Li and Si co-doped wurtzite AlN (4.17% and 8.33% of cation sites, respectively) (stress-free, one quasi-random Al42Si4Li2N48 cell) was studied in r2SCAN+rVV10 (remark: the same calculation in HSE06 missed its lab check), where its theoretical energy gap (counting any defect levels) equals 3.9 eV.
the B⁻ + PH₃ channel in DEA to B(PH₃) in the gas phase was studied in CCSD(T)//ωB97X-D3(BJ) (remark: not checked against measurements; a ground state's spin is unsure), where its E_th (thermochemical, 0 K) equals 0.12 eV.
interstitial O in non-crystalline InGaZnO₄ (at a site where it rests at charge 0 as a peroxide ion, with O bonded to Zn at 2.05 Å, Ga at 2.07 Å, and O bonded to Ga at 1.95 Å, Zn at 2.10 Å, In at 2.28 Å) was studied in HSE06 (relaxed in HSE06) (remark: a learned potential made the glass; not checked against measurements, and a related check on crystals missed; the RPA puts such levels lower in energy; one site in one model), where its trap depth E_c − E_t (0/-2) equals 1.18 eV.
F on the N site in wurtzite InN (with the pure elements as reservoirs) was studied in r2SCAN with HSE06 band edges (remark: an unsure finite-size correction; not checked against measurements), where its formation energy ΔE_f with the Fermi level at the center of the bandgap equals -4.70 eV and its ground-state defect charge for E_F − E_V = E_g/2 equals 2 e.
Si–O bond cleavage in Si(OSiH₃)F₂-OSiH₃ (a cluster model of SiO₂) by H₂SO₄ in aqueous solution (3 further explicit waters, etchant at 1 mol/L, its parts already together, associative path) was studied in PBE0-D3(BJ)/SMD//B3LYP-D4 (remark: this method missed its lab check; in ωB97M-V/SMD it lies below a neighboring minimum, so is no barrier from that side), where its G(TS2) − G(separated reactants) for H transfer at 25 °C equals 68.9 kJ mol⁻¹ and its free energy of the third transition state (Si-O bond breaking with hydrogen transfer) with respect to the isolated reactants at 25 °C equals 69.9 kJ mol⁻¹.
Within HISS, regular O site near the interface between amorphous InGaZnO₄ and amorphous SiO₂ on top of it, model 2 (6.4 Å into the amorphous InGaZnO4 from interface 2, total charge +1, reaction: O-H → H on another O, sought towards the channel's middle) (remark: one path at one site in one model; may include a change elsewhere in the stack; not checked against measurements) is found to have an E_a (forward) of 0.21 eV.
Within ωB97M-V//ωB97X-D3(BJ), the gas-phase dissociative electron attachment e⁻ + HfO(OH)2 → HfO(OH)⁻ + OH (remark: not checked against measurements) is found to have an E_th (thermochemical, 0 K) of 3.63 eV.
Within vdW-DF2, the HfCl₄ adsorption complex on clean Co(0001) (coverage 1.19 per nm², intact) is found to have a shortest bond length between an Hf atom of the adsorbate and an Co atom of the surface of 2.43 Å.